Calculated properties

hybrid DFT (HSE06) gives monoclinic SiBrCl (space group Cc, no. 9) a calculated smallest direct gap of 2.71 eV and a calculated band gap including spin-orbit coupling of 2.71 eV. GW (G0W0 from r²SCAN) gives GaAlN2 (space group I-42d) a calculated smallest direct gap of 4.72 eV, a quasi-particle pole strength at the valence band top of 0.79, a Z_CBM of 0.83, a calculated band gap including spin-orbit coupling of 4.72 eV and a calculated minimum direct band gap with spin-orbit coupling of 4.72 eV. r²SCAN+rVV10 gives monoclinic Tl3PmSe3 (space group P21/m, no. 11) (remark: 4f levels left out) a calculated smallest direct gap of 1.68 eV, a calculated band gap including spin-orbit coupling of 1.06 eV and a calculated minimum direct band gap with spin-orbit coupling of 1.55 eV. hybrid DFT (HSE06) gives Rb2NaTlBr4 (space group P2/m) a calculated smallest direct gap of 4.49 eV, a calculated band gap including spin-orbit coupling of 4.14 eV and a calculated minimum direct band gap with spin-orbit coupling of 4.28 eV. hybrid DFT (HSE06) predicts that orthorhombic BaGaF5 (space group P212121, no. 19) has a calculated smallest direct gap of 8.54 eV and a calculated band gap including spin-orbit coupling of 8.53 eV. hybrid DFT (HSE06) gives Fe2SbCl8 (space group C2/m) a calculated smallest direct gap of 0.45 eV and a calculated band gap including spin-orbit coupling of 0.40 eV. r²SCAN+rVV10 gives tetragonal Fr2SnBrCl5 (space group I4mm, no. 107) a calculated smallest direct gap of 2.66 eV, a calculated band gap including spin-orbit coupling of 2.52 eV and a calculated minimum direct band gap with spin-orbit coupling of 2.52 eV. hybrid DFT (HSE06) predicts that monoclinic KNa5H6 (space group C2/m, no. 12) has a calculated smallest direct gap of 4.56 eV and a calculated band gap including spin-orbit coupling of 4.47 eV. hybrid DFT (HSE06) predicts that Rb2NdPuO6 (space group Fm-3m) (remark: 4f levels left out) has a calculated smallest direct gap of 3.25 eV. hybrid DFT (HSE06) gives monoclinic C6H13Cl2Fe2NO11 (space group Cc, no. 9) a calculated smallest direct gap of 3.71 eV. GW (G0W0 from r²SCAN) predicts that InPO4·H2O (space group P-1) has a calculated smallest direct gap of 7.02 eV, a quasi-particle pole strength at the valence band top of 0.80, a Z_CBM of 0.86, a calculated band gap including spin-orbit coupling of 6.87 eV and a calculated minimum direct band gap with spin-orbit coupling of 7.02 eV. hybrid DFT (HSE06) predicts that monoclinic YInI4 (space group C2/m, no. 12) has a calculated smallest direct gap of 2.07 eV, a calculated band gap including spin-orbit coupling of 1.78 eV and a calculated minimum direct band gap with spin-orbit coupling of 1.99 eV. hybrid DFT (HSE06) predicts that triclinic RaFe2(PO4)2 (space group P-1, no. 2) has a calculated smallest direct gap of 3.34 eV and a calculated band gap including spin-orbit coupling of 3.34 eV. hybrid DFT (HSE06) gives RbTbMo2O8 (space group P-3m1) (remark: 4f levels left out) a calculated smallest direct gap of 5.57 eV. hybrid DFT (HSE06) gives C9H7I2Mo (space group P-1) a calculated smallest direct gap of 2.19 eV, a calculated band gap including spin-orbit coupling of 2.01 eV and a calculated minimum direct band gap with spin-orbit coupling of 2.16 eV. hybrid DFT (HSE06) gives monoclinic ErS2 (space group P21/c, no. 14) (remark: 4f levels left out) a calculated smallest direct gap of 2.02 eV. GW (G0W0 from r²SCAN) gives orthorhombic ordered Mg0.5Zn0.5F2 (space group Pnc2, no. 30) a calculated smallest direct gap of 9.64 eV, a quasi-particle pole strength at the valence band top of 0.82, a Z_CBM of 0.88, a calculated band gap including spin-orbit coupling of 9.58 eV and a calculated minimum direct band gap with spin-orbit coupling of 9.64 eV. DFT (r2SCAN) gives CsRb2SiF7 (space group P4/mbm) a calculated smallest direct gap of 6.63 eV. hybrid DFT (HSE06) predicts that hexagonal BaSb (space group P-62m, no. 189) has a calculated smallest direct gap of 1.16 eV, a calculated band gap including spin-orbit coupling of 0.52 eV and a calculated minimum direct band gap with spin-orbit coupling of 1.07 eV. r²SCAN+rVV10 predicts that monoclinic AgSnCl6 (space group C2/m, no. 12) has a calculated smallest direct gap of 0.69 eV and a calculated band gap including spin-orbit coupling of 0.62 eV. hybrid DFT (HSE06) predicts that monoclinic Li2CrHf2S6 (space group C2/m, no. 12) has a calculated smallest direct gap of 1.20 eV and a calculated band gap including spin-orbit coupling of 1.20 eV. hybrid DFT (HSE06) gives triclinic lithium samarium double tungstate (LiSmW2O8) (space group P-1, no. 2) (remark: 4f levels left out) a calculated smallest direct gap of 5.09 eV, a calculated band gap including spin-orbit coupling of 4.91 eV and a calculated minimum direct band gap with spin-orbit coupling of 5.03 eV. hybrid DFT (HSE06) gives monoclinic C17H21BrO (space group P21, no. 4) a calculated smallest direct gap of 4.86 eV and a calculated band gap including spin-orbit coupling of 4.55 eV. GW (G0W0 from r²SCAN) predicts that orthorhombic CaAlO(BO3) (space group Ccc2, no. 37) has a calculated smallest direct gap of 7.99 eV, a quasi-particle pole strength at the valence band top of 0.80 and a Z_CBM of 0.88.